DFT results

Compound  Space group  System  Functional  Remark  Result
SiH2I2* → SiH2I* + I* on NbSi2(10-12), Si-terminated, 7.8 CH3 nm⁻² precoverage  -  surface cell area 1.53 nm²  rev-vdW-DF2  the saddle has no imaginary mode on a rigid slab; the surface itself rearranges; the layer rearranges into a higher form than its reference, and a lower one may exist; may include a further rebuilding of the surface; an earlier saddle may be higher  I-Si distance in the transition state (breaking bond) 3.29 Å; net Bader charge on the adsorbate in the transition state -0.55 e; zero-point correction to the forward barrier -0.01 eV
cubic rhodium metal (Rh)  Fm-3m  K dissolved  RPBE on r2SCAN geometries  the same calculation in r2SCAN missed its lab check on differences between solutes  equilibrium activation energy of diffusion by vacancies, from its most stable site 2.65 eV
reaction Co(acac)3* + H* → Co(acac)2* + Hacac* on Al/Co-terminated CoAl(110)  -  Hacac: acetylacetone (enol), acac: acetylacetonate  RPBE//rev-vdW-DF2  this method puts whole depositions too far uphill; the program warned about an electronic state  reaction energy (each species adsorbed separately) -0.26 eV
indium substituting for hafnium near the interface of amorphous HfO2 on amorphous In3GaZn2O8  -  5.6 Å from interface 2 in a-HfO2, coordinated by 6 O  TASK  one site in one model; involves a charge at which the stack's own anions bond to each other; the same calculation in HSE06 missed its lab check  transition level above valence band of amorphous In3GaZn2O8 (+1/-1) 0.29 eV
the aqueous cleavage of the Si-N bond of Si(NH2)3-NHBH2 (a cluster model of SiBN) by HF2⁻  -  3 further explicit waters, etchant at 1 mol/L, associative path  r2SCAN-D4/SMD//B3LYP-D4  this method missed its lab check; probably overstates the barrier, as another protonated group would leave first; ωB97M-V's Si-N barriers are far below those from measured etch rates  Gibbs energy barrier at 25 °C (largest rise from the reactants or any minimum reached first, even off the path) 75.8 kJ/mol; log10 of the Eyring rate per bond in s⁻¹ (25 °C, 1 mol/L of etchant) -0.5
cubic platinum dialuminide (PtAl2)  Fm-3m  Rh_Al defect  optB86b-vdW on r2SCAN geometries  not checked against measurements  solution energy (against bulk Rh and bulk Al) 1.35 eV
the reaction Ir(CH2CHCHCH2)(Cp)* → Ir(CH2CHCHCH2)* + (Cp)* on Ir(211)  -  -  RPBE//rev-vdW-DF2  DFT didn't follow the whole path  activation barrier from the adsorbed reactant 0.05 eV; energy of the transition state relative to the gas-phase reactant -1.79 eV
product complex of the gas-phase abstraction Rh(EtCp)(CO)2 + O → Rh(cyclo[C(CHCH3)CHCHCHCH])(CO)2 + OH  -  S = 1  ωB97M-V//ωB97X-D3(BJ)  not checked against measurements  enthalpy at 298 K relative to the separated reactants -133.6 kJ/mol
orthorhombic silicon carbodiimide nitride (Si2CN4)  Aea2  Co_Si defect  DD-RSH-CAM  this method missed its lab check on levels  emission width at 300 K (electron capture at charge -1) 0.77 eV
short-circuited Ru(0001)/HfO2(111)/Ru(0001) capacitor with a polar Pca2_1 film  -  6 cation planes thick, hcp Ru strained to fit the film, abrupt single-domain model, polarization counted from cubic fluorite, with 1/2 O removed and 1/2 N added for each outermost cation at its top interface, polarized toward the top interface  TASK on r2SCAN+rVV10 geometries  the same calculation in HSE06 missed its lab check  electron barrier (interface that the polarization points away from) 2.53 eV; electron barrier (interface that the polarization points toward) 2.38 eV; hole barrier (interface that the polarization points away from) 3.28 eV; hole barrier (interface that the polarization points toward) 3.43 eV
bilayer of GaSe-type GaInS2 (S-In-Ga-S from the bottom) on SnS2 with its upper layer shifted 5/12 of the cell's long diagonal from AbC CbbC stacking  -  bottom-up site labels, anion sites upper case, layers lattice-matched by strain, AbC AccA located at 1/3  r2SCAN+rVV10  not checked against measurements  energy relative to AbC AccA stacking 9.09 meV per unit cell; interlayer spacing between the facing atomic planes 3.139 Å; electrostatic potential step (vacuum above minus below) 441.0 mV
the reaction SiH4* → SiH3* + H* on Co/Si-terminated CoSi(100) precovered with 1.9 (Cp) per nm²  -  1.56 nm² cell  harmonic transition-state theory on optB88-vdW//rev-vdW-DF2  the same calculation in rev-vdW-DF2 missed its lab check on clean surfaces' barriers  log10 of the forward rate constant in s⁻¹ (200 °C) 12.1; log10 of the forward rate constant in s⁻¹ (300 °C) 12.4; log10 of the forward rate constant in s⁻¹ (400 °C) 12.6; log10 of the backward rate constant in s⁻¹ (300 °C, per site at unit coverages) 10.2; log10 of the reaction probability per collision from the gas (300 °C, if the layer doesn't block it) 0.0
amorphous multicomponent oxide with In, Ga and Zn cations in a mole ratio of 2:1:1  -  O atom (bonded to 2 In and 1 Zn; 3.17 Å from the defect) at an O vacancy (charge +2; the missing O was bonded to 2 In, 1 Ga and 1 Zn; nearest metals In at 2.1 Å, Ga at 2.4 Å, In at 2.7 Å, Zn at 2.7 Å and In at 3.5 Å)  r2SCAN  such values missed their lab check; a learned potential made the glass  quadrupole coupling C_Q of ¹⁷O 5.76 MHz; field-gradient asymmetry η 0.44
wurtzite GaN  P63mc  Al on Ga's site next to Si on Ga's site, charge +1  r2SCAN  such values missed their lab check  initial-state N 1s binding-energy shift from the perfect crystal (one atom 1.0 Å from the defect's centre) 0.62 eV; initial-state N 1s binding-energy shift from the perfect crystal (one atom 2.0 Å from the defect's centre) 0.75 eV; initial-state N 1s binding-energy shift from the perfect crystal (mean over 2 atoms 2.5 Å from the defect's centre) 0.15 eV; initial-state N 1s binding-energy shift from the perfect crystal (mean over 2 atoms 2.9 Å from the defect's centre) 0.78 eV; initial-state N 1s binding-energy shift from the perfect crystal (one atom 3.3 Å from the defect's centre) 0.17 eV
oxygen interstitial close to the amorphous Al2O3/amorphous InGa3Zn2O8 interface  -  in a-InGa3Zn2O8 2.2 Å from interface 1, nearest neighbours 1 Al + 1 In + 1 Zn when q = +2, 2 Al + 1 Ga + 1 Zn when q = -2  HISS  one site in one model; a metastable level in HSE06; the defect moves or rebonds away from this site; not converged with the cell's size; the same calculation in HSE06 missed its lab check  transition level above valence band of amorphous InGa3Zn2O8 (+2/+1) 1.93 eV
O vacancy near the interface of HfO2/SiO2 on Si(110)  -  0.5 Å into the amorphous SiO2 from interface 1, the upper (110) face of Si against SiO2, total charge 0, reaction: Si-Si + H2O → Si-OH + H-Si  r2SCAN  one path at one site in one model; not checked against measurements  reaction energy (final less initial state) -0.66 eV
freestanding (101)-oriented ZrO2 thin film 8 cation layers thick, cut from the ferroelectric orthorhombic Pca2_1 phase  -  polar axis c, relaxed in-plane lattice, as-cut cell areas, positive face plus 1 OH⁻ and negative face plus 1 H⁺ per 37 Å² cell  r2SCAN on r2SCAN+rVV10 geometries  not checked against measurements; rough, as the bare film leaves this phase  energy change from the bare film (per pair of charges put on the faces, taking up H2O, negative if favorable) -2.323 eV
elementary step C2H4* → CH2CH* + H* on the Al/Cu-terminated η2-CuAl(001) surface, with cell axes ordered b < c < a  -  -  harmonic transition-state theory on RPBE//rev-vdW-DF2  -  log10 of the forward rate constant in s⁻¹ (200 °C) -0.5; log10 of the forward rate constant in s⁻¹ (300 °C) 1.9; log10 of the forward rate constant in s⁻¹ (400 °C) 3.6; log10 of the backward rate constant in s⁻¹ (300 °C, per site at unit coverages) 8.9; log10 of the reaction probability per collision from the gas (300 °C) -8.1
reaction Hf(HN(CH3)2)(N(CH3)2)3(NH)* → Hf(N(CH3)2)3(NH)* + HN(CH3)2* on Hf/N-terminated HfN(100)  -  -  r2SCAN+rVV10//rev-vdW-DF2  this method puts whole depositions too far uphill  reaction energy (each species adsorbed separately) -0.45 eV
the reaction NH3* → NH2* + H* on Mo(321) precovered with 10.8 F per nm²  -  1.11 nm² cell  harmonic transition-state theory on r2SCAN+rVV10//rev-vdW-DF2  the same calculation in rev-vdW-DF2 missed its lab check on clean surfaces' barriers  log10 of the forward rate constant in s⁻¹ (200 °C) 3.1; log10 of the forward rate constant in s⁻¹ (300 °C) 4.7; log10 of the forward rate constant in s⁻¹ (400 °C) 5.8; log10 of the backward rate constant in s⁻¹ (300 °C, per site at unit coverages) 1.8
wurtzite Al0.67Sc0.33N(0001) thin-film capacitor with its top and bottom Pt(111) electrodes shorted together  -  8 cation planes thick, ordered alloy with zigzag chains of the rarer cation, fcc Pt strained to fit the film, abrupt single-domain model, polarized from bottom to top, with one added H atom in the layer of cation plane 4 from the bottom, one per 55 Å², neutral cell  r2SCAN+rVV10  not checked against measurements  formation energy of the added H (relative to H2 at 0 K, uncorrected) 0.55 eV; number of electrons that the defect gives the bottom electrode's own atoms (Bader) 0.17; number of electrons that the defect gives the top electrode's own atoms (Bader) 0.15; Bader charge of the added H 0.36 e
single TaOBr2 sheet adopting the NbOI2 crystal structure  -  geometry optimization started from a polar phase  r2SCAN  not checked against measurements; it has no polar well  calculated band gap 1.19 eV
sinoite (disilicon dinitride oxide)  -  nearest-neighbor O_N–N_O pair, charge -1, spin 1/2, about C1 symmetry, nucleus: Si with 1 O at 1.61 Å and 2 N at 1.75 Å, with the most spin  DD-PBE0 on HSE06 geometries  this charge is never the stable one  net spin on the atom (in its Voronoi cell) 0.627 electrons
gallium(III) arsenide (GaAs)  -  nearest-neighbor O_As–N_As pair, charge 0, spin 1/2, about Cs symmetry, nucleus: As with 4 Ga at 2.45 to 2.46 Å, 6.28 Å from the atom with the most spin, mean of 2 alike  HSE06  this charge is never the stable one; rough, as it's sensitive to the k-mesh  quadrupole coupling eQVzz/h of ⁷⁵As -5.73 MHz; field-gradient asymmetry η 0.45
otherwise clean A-face InP(111) in the 2×2 reconstruction  -  reaction CH3* + H* → CH4(g) (recombinative desorption) at two bonded surface atoms (In-CH3 and P-H), 1.80 nm² surface cell  transition-state theory on HSE06-D3(BJ)//r2SCAN+rVV10  r2SCAN+rVV10 missed its lab check on barriers; a higher saddle may lie on the way  log10 of the rate constant of crossing the barrier in s⁻¹ (400 °C) 0.3; log10 of the rate constant of crossing the barrier in s⁻¹ (550 °C) 2.7; log10 of the rate constant of crossing the barrier in s⁻¹ (700 °C) 4.3
tetragonal germania  -  Ni_Ge defect, charge -2, spin 1, approx. D2h  DD-PBE0 on HSE06 geometries  -  net spin on all the Ge atoms 0.02 electrons; net spin on all the Ni atoms 1.74 electrons; net spin on all the O atoms 0.25 electrons
AlSb (space group F-43m) doped with C to 1.1×10²¹ cm⁻³ (6.25% substitution of Sb)  -  neutral dopants in a periodic supercell, lattice constants fixed at the undoped r2SCAN+rVV10 values, without SOC  HSE06 on r2SCAN geometries  this method missed its lab check  optical effective mass of the holes 0.437 m_e; unscreened plasma energy 1.84 eV
monoclinic hafnia  P21/c  nearest-neighbor F_i–Ba_Hf pair, net charge -3, at the O lattice position having 3 Hf atoms 2.04 to 2.14 Å away  r2SCAN  such values missed their lab check  initial-state O 1s binding-energy shift from the perfect crystal (one atom 3.1 Å from the defect's centre) -0.93 eV; initial-state O 1s binding-energy shift from the perfect crystal (one atom 3.2 Å from the defect's centre) -0.89 eV; initial-state O 1s binding-energy shift from the perfect crystal (one atom 3.3 Å from the defect's centre) -0.77 eV; initial-state O 1s binding-energy shift from the perfect crystal (one atom 3.5 Å from the defect's centre) -0.76 eV; initial-state O 1s binding-energy shift from the perfect crystal (one atom 3.7 Å from the defect's centre) -0.59 eV; initial-state O 1s binding-energy shift from the perfect crystal (mean over 2 atoms 4.0 Å from the defect's centre) -0.97 eV
P migration at Ru(10-10) (toward the bulk)  -  areal density 1.4 P nm⁻², inward hop from the lowest-energy on-surface site to the lowest-energy site between 2.15 and 4.3 Å deep  r2SCAN+rVV10 + harmonic transition-state theory on rescaled rev-vdW-DF2 geometries and vibrations  not checked against measurements; the saddle leads to a state with a displaced host atom  log10 of the rate constant in s⁻¹ (200 °C) -49.3; log10 of the rate constant in s⁻¹ (300 °C) -38.5; log10 of the rate constant in s⁻¹ (400 °C) -30.9
amorphous ZrO2 on an amorphous Al2O3 substrate  -  O atom (bonded to 2 Al at 1.73 to 1.76 Å with an angle of 115°; 3.3 Å from the defect's centre; 4.7 Å into the amorphous Al2O3 from the other interface) at an O vacancy (charge 0; 5.2 Å into the amorphous Al2O3 from the interface) in a stack  PBEsol ΔSCF on HSE06 geometries  atoms' shifts narrowly missed their lab check; one small model of the interface; includes this model's interface dipole  core-level O 1s binding-energy shift (relative to the mean line inside the amorphous ZrO2 without the defect) 0.28 eV; initial-state part of the O 1s shift (relative to the mean line inside the amorphous ZrO2 without the defect) -0.65 eV; final-state (screening) part of the O 1s shift (relative to the mean line inside the amorphous ZrO2 without the defect) 0.93 eV
CHN(CH)CHCHN on the mixed cobalt/silicon-terminated CoSi2 (110) surface  -  -  rev-vdW-DF2  -  net Bader charge on the adsorbate -2.87 e; work function change on adsorption (one adsorbate per 1.21 nm²) -0.67 eV; highest harmonic wavenumber of the adsorbate 3087 cm-1
hydrolytic Si–N scission mediated by aqueous H3PO4 in a Si(NH2)3-N(SiH3)2 cluster representing silicon nitride  -  3 additional explicit H₂O, etchant at 1 mol L⁻¹, associative reaction path  PBE0-D3(BJ)/SMD//B3LYP-D4  this method missed its lab check; probably overstates the barrier, as another protonated group would leave first; another of the molecules may react from a side branch more easily; ωB97M-V's Si-N barriers are far below those from measured etch rates  Gibbs energy barrier at 25 °C (largest rise from the reactants or any minimum reached first) 61.6 kJ/mol; log10 of the Eyring rate per bond in s⁻¹ (25 °C, 1 mol/L of etchant) 2.0